First-principles data

Cr2Ir2CoNi (space group Pm) (superlattice period 1 + 1) was studied in DFT-r2SCAN, where its average distance from Ni to its 12 nearest neighbors equals 2.557 Å and its average distance from Co to its 12 nearest neighbors equals 2.556 Å.
Within DFT-r2SCAN, NbNiPd (space group Pmmm) (superlattice period 1 + 1) is found to have an average distance from Ni to its 12 nearest neighbors of 2.708 Å.